First-principles data

NbMoS$_{4}$ (Cm) by DFT (PBEsol) (remark: doubtful: it includes the strain energy of another functional's geometry) => formation energy from the elements -1.1 eV per atom
Cr$_{2}$SbTe (P$\bar{6}$m2) by PET-OMat-S (machine-learned potential) => formation energy from the elements 0.0 eV per atom
Ge2Bi2SeSTe3 (Cm) by SevenNet-0 (machine-learned potential) => formation energy from the elements -0.2 eV per atom
Sr$_{2}$ZrSnO$_{6}$ (P4/mmm) by r2SCAN meta-GGA (remark: doubtful: it includes the strain energy of another functional's geometry) => formation energy from the elements -3.1 eV per atom
CaCoNiAs$_{2}$ (I$\bar{4}$m2) by DFT (PBEsol) => formation energy from the elements -0.7 eV per atom
YTaCl8 (P2, monoclinic) by PET-OMat-S+D3(BJ) (machine-learned potential) => formation energy from the elements -2.0 eV per atom
WMoO6 (Pm), sheet, 1 layer by rVV10 => formation energy from the elements -2.1 eV per atom
Na3LiCu4O4 (Imm2) by MACE-MPA-0 (machine-learned potential) => formation energy from the elements -1.1 eV per atom
Sn$_{3}$Ge$_{8}$Si$_{3}$ (Cm) by PET-OMat-S (machine-learned potential) => formation energy from the elements 0.1 eV per atom
TiNiGe$_{2}$ (Pmn2$_{1}$) by r2SCAN meta-GGA => formation energy from the elements -0.3 eV per atom
low cristobalite (SiO$_{2}$) by PBE+D3(BJ) (remark: doubtful: it includes the strain energy of another functional's geometry) => formation energy from the elements -2.8 eV per atom; vs measured: formation enthalpy = -909.5 kJ/mol (α-cristobalite, 298 K)
Sn5S7Se3 (Cm), sheet, 1 layer by PET-OMAD-S+D3(BJ) (machine-learned potential) => formation energy from the elements -0.4 eV per atom